Calculated properties

Cd9In14GeS32 [R3m]; HSE06; theoretical Eg^SOC 0.77 eV
Ba4Zn4Ge19 [I-42m]; HSE06; theoretical Eg 0.00 eV
tetragonal NaLi2Ti4Ga5 [P4/nmm, No. 129]; r²SCAN+rVV10; crystallographic density Dx 4.48 g/cm3; energy relative to competing phases 32 meV atom⁻¹; crystal binding energy relative to isolated atoms 3.68 eV per atom; total DOS at the Fermi energy 0.55 per eV per atom
tetragonal CaSiAs2(103) [I-42d, No. 122]; r²SCAN; E_surf 0.71 J/m²
cubic CsBI4(100) [F-43m, No. 216]; r²SCAN+rVV10 (remark: the crystal distorts in a learned potential); electron affinity (semilocal DFT) 4.00 eV; semi-local DFT ionization potential (IP) 6.39 eV
orthorhombic GdAg16Cd7InSn7Te16Se16 [Cmm2, No. 35]; HSE06; theoretical Eg 0.60 eV
tetragonal LiCd2AlTe4(102) [I-4, No. 82]; r²SCAN; E_surf 0.33 J/m²
tetragonal Li2CuSbSe4 [I-42m, No. 121]; GGA-PBEsol; bulk modulus 38 GPa
hexagonal Co3PtN [P6_3/mmc, No. 194]; r²SCAN; cell volume per atom 11.0 A^3/atom
rhombohedral PbMg2ZrO6 [R3, No. 146]; r²SCAN; cell volume per atom 11.9 A^3/atom
monoclinic MgBi2 [C2/m, No. 12]; r²SCAN+rVV10 (remark: with most of the surface rearranged); elongation of the Wulff shape 1.06; equilibrium crystal shape (ECS) flatness 1.21; largest {hkl} Wulff area fraction 28 %; mean surface energy of the equilibrium morphology 0.43 J/m²; formation energy ΔEf for a 5 nm crystallite 0.054 eV per atom; degree of sphericity of the equilibrium crystal habit 0.92
GdAg24Al7F48 [P-1]; r²SCAN (remark: the magnetic order is undecided); largest atomic magnetic moment 6.83 μB; μ0M 0.08 T; energy gain of the FM state over the most stable alternative spin configuration 0.0 meV per magnetic atom
monoclinic Ti12Pt2Au4C9(001) [C2/m, No. 12]; r²SCAN; ΔE_ads(H2O) at the r²SCAN level -0.26 eV
rhombohedral ordered CaSe0.5S0.5 [R-3m, No. 166]; r²SCAN+rVV10; formation enthalpy -2.41 eV per atom
ScTa2C3 [R3m]; r²SCAN; net magnetization 0.00 Bohr magnetons per atom
trigonal TiGe2O6 [P321, No. 150], F interstitial defect; the study of a defect (r²SCAN, against HSE06's band edges); ΔEf of the defect at midgap under optimal growth conditions for its formation 4.20 eV; interstitial incorporation energy of fluorine from its elemental phase, with the Fermi level at the centre of the band gap 1.51 eV
monoclinic Ni5Zn3Al2 [C2/m, No. 12]; r²SCAN; crystallographic density Dx 7.75 g/cm3; energy relative to competing phases 9 meV atom⁻¹; crystal binding energy relative to isolated atoms 3.90 eV per atom; total DOS at the Fermi energy 0.45 per eV per atom
monoclinic V2O5 [P2_1/c, No. 14]; r²SCAN+U; bulk modulus 33 GPa; vs experimental value: V2O5 (Pmmn): bulk modulus 50 GPa
monoclinic Pd6AsS [P2_1/m, No. 11]; HSE06; formation enthalpy -0.38 eV per atom
monoclinic Pb2Ta2O7 [C2, No. 5]; r²SCAN+rVV10; formation enthalpy -2.52 eV per atom
monoclinic Mg5VO6 [C2/m, No. 12]; r²SCAN+U; formation enthalpy -2.88 eV per atom
orthorhombic RuOs2Te6(101) [Pbca, No. 61]; r²SCAN+rVV10; electron work function 4.79 eV
rhombohedral CaHf(BO3)2 [R-3, No. 148]; HSE06; theoretical lowest direct bandgap 6.99 eV
monoclinic BeSi4O9 [C2, No. 5]; r²SCAN; net magnetization 0.00 Bohr magnetons per atom